DFT results

Task: estimate the ωB97X-D3(BJ) result for the gas-phase oxidative addition IrCp(CO) + SiH2Cl2 → Ir(SiH2Cl)CpCl(CO).
Answer: r(Si···Cl) in the product (cleaved bond) 2.94 Å, Mayer bond order (MBO) of the cleaved Si–Cl bond in the product 0.12, r_Ir–Si (new bond, product geometry) 2.33 Å, Mayer bond index for the Ir-Si bond formed in the product 0.86, r_Ir–Cl (new bond, product geometry) 2.35 Å and Mayer bond index for the Ir-Cl bond formed in the product 0.76

Q: What does RPBE give for F2 adsorbed on bare cubic TaN(100), distorted (coverage 0.65 per nm², reacted: split into 2 × F (on Ta), 1 F-F bond opened) (remark: the same calculation in r2SCAN+rVV10 missed its lab check; the thin slab distorts; the surface is metastable, as it has a lower form)?
A: The reactive adsorption energy E_ads vs. gas-phase adsorbate (more negative = stronger binding) is -8.93 eV.

Q: What does LAK on r²SCAN geometries give for an O atom (bonded to 1 Ga and 2 Zn; to 1 In, 1 Ga and 2 Zn without the defect; 3.85 Å from the defect) at an O vacancy holding two H (charge +2; as one H on metal and a hydroxyl; the missing O was bonded to 4 Zn; nearest metals Zn at 2.0 Å, Zn at 2.3 Å, Zn at 2.3 Å, Zn at 2.3 Å and Zn at 3.5 Å) in amorphous oxide with a metal composition of In:Ga:Zn = 1:1:4 (remark: such values missed their lab check; a learned potential made the glass)?
A: The ¹⁷O QCC (C_Q) is 2.12 MHz.

Q: What does DFT (PBEsol) give for Nb on Ag's site in Ag [Fm-3m] (remark: it's magnetic in only some functionals)?
A: The μ_Nb of the defect atom (local, > 0 if aligned with the cell moment) is 0.00 μB.